Q: What does PET-MAD-S 1.6 (machine-learned potential) give for As₃Ga₂In (space group Imm2, #44)?
A: The volume is 24.6 Å³ per atom.

Task: estimate the r2SCAN+SOC result for a neutral C vacancy (site 2 of 3) in ZrTa4C5 (space group R-3m) (40-atom cell).
Answer: density of states within about 0.4 eV of the Fermi level 0.305 states/eV per atom

Q: What does DFT-PBEsol give for AsGa₆P₃Sb₂ (space group Pm, #6)?
A: The shear modulus (Hill average) is 41.90 GPa, the Young's modulus (Hill average) is 104.3 GPa, the energy of mixing from Ga2PAs and Ga2PSb in the Pm structure is 14.13 meV/atom, the Poisson's ratio (Hill average) is 0.245, the Vickers hardness (empirical estimate) is 6.327 GPa and the longitudinal speed of sound in a polycrystal is 4.997 km/s.

Task: estimate the DFT-PBE result for SeTe₅(100) (space group C2, #5) (slab thickness = 17.5 Å).
Answer: mean distance to the nearest neighbour 2.757 Å, distance between the film's outermost nuclei 16.32 Å and shortest distance between two atoms 2.628 Å

Task: estimate the BLYP result for Se_Cl in rock-salt potassium chloride (1/16 substitution).
Answer: net spin moment of the cell 0.999 μB and largest spin moment on one atom 0.499 μB

Q: What does DFT (LDA) give for Bi_Sn (site 2 of 2) in O₃PbSn₂ (space group P2₁/m, #11) (1/8 substitution) (remark: doubtful: it includes the strain energy of another functional's geometry)?
A: The substitution energy is 1.30 eV.

Q: What does HSE06@PBE give for α-germanium telluride(112̄0) (slab thickness = 8.3 Å)?
A: The calculated band gap is 0.88 eV.
In experiments on bulk GeTe (R3m), the optical gap is 0.5 eV.

Q: What does PW91 give for Br₃CsI₃RbS (space group R3m, #160) (remark: doubtful: it includes the strain energy of another functional's geometry)?
A: The energy of mixing from Cs2SBr3I3 and Rb2SBr3I3 in the R3m structure is 0.609 meV/atom.